Calculated properties

We ran r2SCAN on orthorhombic Mg2InPN4 (space group Pmn21) and found that its maximum phonon wavenumber is 980 1/cm, its zone-center wavenumber νLO of the highest longitudinal mode is 980 1/cm, its arithmetic mean of the phonon frequencies is 468 1/cm, its Debye temperature θD from the average phonon frequency is 898 K, its largest gap in the vibrational density of states (VDOS) is 122 1/cm and its vibrational energy at 0 K is 87.1 meV atom⁻¹.
We ran r²SCAN+U on orthorhombic lanthanum orthoferrite (space group Pnma) and found that its maximum phonon wavenumber is 666 1/cm, its arithmetic mean of the phonon frequencies is 305 1/cm, its Debye temperature θD from the average phonon frequency is 586 K, its largest gap in the vibrational density of states (VDOS) is 49 1/cm, its vibrational energy at 0 K is 56.8 meV atom⁻¹ and its cV(298 K) is 0.420 J g⁻¹ K⁻¹.